Simulation summary

HfNbMo14 (Cmmm, no. 65) was studied in r²SCAN, where its Mo–Mo nearest-neighbor distance equals 2.68 Å, its closest Hf–Mo contact distance equals 2.75 Å and its closest Nb–Mo contact distance equals 2.75 Å.

Within HSE, BaAuScSe3 (Cmcm, no. 63) is found to have a calculated band gap of 1.6 eV.

Within r²SCAN, SrAg4As2 (P42/mnm, no. 136) is found to have a real permittivity ε′ at 633 nm of 14 and a dielectric loss factor ε″ at 633 nm wavelength of 17.

Y2Sn3Sb (I41/amd, no. 141) was studied in r²SCAN, where its ΔH_f equals -0.7 eV per atom.

Within r²SCAN, Y3Mg3Pd2Cu (P-62m, no. 189) is found to have a bare intraband plasma frequency ħω_p of 3.68 eV, a smallest principal value of unscreened ħω_p of 2.92 eV, a lowest volume plasmon energy E_p of 11.67 eV, a Q_LSP (−ε′/ε″) at 633 nm of 0.61, an absorptance averaged over the solar spectrum in the opaque limit of 34 % and a fraction of daylight transmitted by a 10-nm-thick film of 32 %.

CaAuInGa (C2/m, no. 12) was studied in r²SCAN, where its real permittivity ε′ at 633 nm equals -3.1 and its dielectric loss factor ε″ at 633 nm wavelength equals 21.

Within r²SCAN, BaGa2O4 (Cmc21, no. 36) is found to have an O 2p orbital occupancy per atom of 5.1 and a VBM-referenced center of mass of the occupied O 2p partial DOS of -1.52 eV.

Sc2ZrZn2 (P4/mbm, no. 127) was studied in r²SCAN, where its total magnetic moment per atom equals 0.2 Bohr magnetons per atom.